Compound  System  Theory  Remark  Result
an O vacancy near the interface of SiO2 on 4H-SiC(11-20)  4.0 Å into the amorphous SiO2 from interface 2, at a site bonded to 2 Si  HISS  one site in one model; not converged with the cell's size; the same calculation in HSE06 missed its lab check  effective correlation energy U_eff at charge state +1 -0.71 eV
+2 charge state of the peroxide created when holes self-trap in amorphous InGaZnO4 with its density lowered to 5.53 g/cm³  in the few-Å vicinity of a VBM O atom, initially threefold coordinated (Ga 1.83 Å, Zn 1.90 Å, Zn 1.91 Å)  DFT (r2SCAN)  a learned potential made the glass; not checked against measurements, and a related check on crystals missed; a single hole may be bound too weakly; one site in one model; the holes would rather be in the valence band  effective correlation energy U 0.56 eV
N vacancy near the interface of Si3N4 on the polar faces of Al0.25Ga0.75N  depth 3.3 Å in Al0.25Ga0.75N, interface 2 = N-polar (000-1) Al0.25Ga0.75N meeting Si3N4, 1 Al + 3 Ga nearest neighbours  hybrid DFT (HSE06)  one site in one model; this method missed its lab check  effective correlation energy U_eff at charge state +1 2.42 eV; effective correlation energy U_eff at charge state 0 -0.70 eV
an O vacancy near the interface of amorphous ZrO2 on amorphous Al2O3  1.1 Å into the amorphous Al2O3 from interface 2, at a site bonded to 2 Al + 1 Zr  TASK  one site in one model; a lower structure may be missing; the same calculation in HSE06 missed its lab check  effective correlation energy U_eff at charge state +1 -0.55 eV